Simulation summary

At the RPBE//r2SCAN+rVV10 level, the reaction O-H* + Si2Cl6 → O-Si(SiCl3)Cl2* + HCl (first ligand exchange; SiCl3 = trichlorosilyl) on hydroxyl-covered β-Ga2O3(010) surface bearing 5.8 terminal and 5.8 bridging OH groups nm⁻² (1.37 nm² cell) (remark: not checked against measurements) shows an adsorption energy prior to reaction, negative for binding of 0.99 eV, an E(separated products) − E(separated reactants) of 0.54 eV, an energy of the adsorbed products relative to the separated reactants, before desorption of 0.71 eV and an energy required to desorb the gaseous product of -0.17 eV. According to r2SCAN+rVV10, the reaction Si-H* + Hf(NEt2)4 → Si-Hf(NEt2)3* + HNEt2 (ligand exchange on a hydrogen-ended surface) on Si(100)-(2×1), with one H on each dimer atom (1.18 nm² cell) (remark: not checked against measurements) has an adsorption energy prior to reaction, negative for binding of -0.89 eV, an E(separated products) − E(separated reactants) of -0.14 eV, an E_rxn at the most stable site found (separated products vs. separated reactants) of -0.28 eV, an energy of the adsorbed products relative to the separated reactants, before desorption of -0.47 eV and an energy required to desorb the gaseous product of 0.32 eV. At the ωB97M-V//r2SCAN+rVV10 with a CCSD(T) cluster correction level, the reaction Ge2H6(g) + H* → GeH3* + GeH4(g) (exchange with a surface group; the molecule's Ge atom gives one of its own H atoms to the leaving group, and takes the surface's) at a surface Ge atom next to Ge on H-covered Si(001)-2×1 (2.36 nm² cell) (remark: not checked against measurements) shows an adsorption energy prior to reaction, negative for binding of -0.49 eV, an E(separated products) − E(separated reactants) of -0.31 eV, an energy of the adsorbed products relative to the separated reactants, before desorption of -0.60 eV and an energy required to desorb the gaseous product of 0.29 eV. According to rev-vdW-DF2//r2SCAN+rVV10, the ligand transfer F* + Si(CH3)4 → CH3* + SiF(CH3)3, which hands CH3 to a top In atom (originally bonded to 3 O and 3 F) on fluorinated bixbyite In2O3(111), F areal density 3.4 × 10¹⁴ cm⁻² (1.78 nm² cell) (remark: not checked against measurements) has a pre-reaction adsorption energy, negative for a bound state of -0.29 eV, an energy of reaction between the separated reactants and the separated products of 0.30 eV, a ΔE from separated reactants to adsorbed products, prior to desorption of -0.21 eV and an E_des(product) of 0.51 eV. At the ωB97M-V//r2SCAN+rVV10 with a CCSD(T) cluster correction level, the reaction H(g) + Cl* → HCl(g) (abstraction by a radical) at a surface Si atom on otherwise H-covered 4H-SiC(11-20) (a neighbouring C bears H, 1.07 nm² cell) (remark: not checked against measurements) shows an adsorption energy prior to reaction, negative for binding of 0.03 eV, an E(separated products) − E(separated reactants) of 0.34 eV, an energy of the adsorbed products relative to the separated reactants, before desorption of 0.19 eV and an energy required to desorb the gaseous product of 0.15 eV. At the r2SCAN+rVV10 level, the reaction SiMe3(NMe2) → SiMe3* + NMe2* (dissociative adsorption) on bare α-quartz SiO2(0001), closed by siloxane bridges (1.44 nm² cell) (remark: not checked against measurements) shows an adsorption energy prior to reaction, negative for binding of -0.50 eV. At the rev-vdW-DF2//r2SCAN+rVV10 level, the ligand transfer F* + NbCl5 → Cl* + NbFCl4, which hands Cl to a top Zn atom (originally bonded to 4 F and 1 O) on F-terminated wurtzite ZnO(10-10) with 11.9 F/nm² (1.34 nm² cell) (remark: not checked against measurements; a ligand has nearly transferred in the adsorbed state; the surface is metastable, as it has a lower form) shows a pre-reaction adsorption energy, negative for a bound state of -1.32 eV. According to HSE06-D3(BJ)//r2SCAN+rVV10, the etch step *PH + HF(g) → F (on 2 In) + *PH-H (HF splitting its H-F bond) on InP(100)-(2×2), ending in P dimers with one H each (1.39 nm² cell) (remark: not checked against measurements) has a pre-reaction adsorption energy, negative for a bound state of -0.35 eV and a reaction energy relative to the separated reactants of -0.35 eV. According to RPBE//r2SCAN+rVV10, the reaction SiH3CH3(g) → SiH2CH3* + H* (dissociative adsorption) at the two atoms of one dimer (bare Si and bare Si) on clean Si(001)-(2×1) with one subsurface Sn atom just below the reaction site (2.36 nm² cell) (remark: not checked against measurements) has an adsorption energy prior to reaction, negative for binding of 0.08 eV and a reaction energy from separated reactants to product of -1.63 eV. According to r2SCAN+rVV10, the etch step (*N)2SiF2 + Cl2(g) → (*N)SiClF2 + *NCl (Cl2 breaking the Si-N back bond; once the site has reacted with 1 HF; the site also has a dative bond to *NH2) on β-Si3N4(0001) surface with 6.0 NH2 and 6.0 NH groups per nm² (1.50 nm² cell) (remark: not checked against measurements) has a pre-reaction adsorption energy, negative for a bound state of -0.60 eV and a reaction energy relative to the separated reactants of 0.61 eV. According to HSE06-D3(BJ)//r2SCAN+rVV10, the reaction SiH4(g) → SiH3* + H* (dissociative adsorption; SiH3 goes to the As atom and H to the Ga atom) at the two atoms of one dimer (bare Ga and bare As) on clean GaAs(001)-c(4×4)α (the dimer is the middle one of its block, 1.28 nm² cell) (remark: not checked against measurements) has an adsorption energy prior to reaction, negative for binding of -0.46 eV and a reaction energy from separated reactants to product of -0.69 eV. At the ωB97M-V//r2SCAN+rVV10 level, the reaction Ga(CH3)3(g) → Ga(CH3)2* + CH3* (dissociative adsorption; Ga(CH3)2 goes to the N atom and CH3 to the Al atom) at two bonded surface atoms (bare Al and bare N) on clean (11-20)-oriented AlN surface (1.07 nm² cell) (remark: not checked against measurements) shows an adsorption energy prior to reaction, negative for binding of -2.32 eV and a reaction energy at the most stable site found, from separated reactants to product of -2.00 eV.